First-principles data

| compound | system | theory | remark | result |
|---|---|---|---|---|
| reconstructed α-cristobalite SiO2(101) with NH2, after adsorbing 1.2 HF per nm² | reaction HF(g) → HF(surface, split or whole), cell area 1.63 nm² | r2SCAN+rVV10 | not checked against measurements; the surface is metastable, as it has a lower form | cumulative average reaction energy up to this coverage, starting from zero -1.17 eV; incremental reaction energy, averaged from 0.6 per nm² up to this coverage -1.16 eV |
| m-hafnium dioxide | H–Ti complex (H_i–Ti_Hf), overall spin moment 1 μB when the defect charge is -2, 2 μB when it is -3 | r²SCAN | the pair isn't bound at some charges; one charge would lose its carrier to a band; the host also self-traps holes; such values missed their lab check | PL FWHM (0 K, hole capture, initial charge -3) 0.51 eV |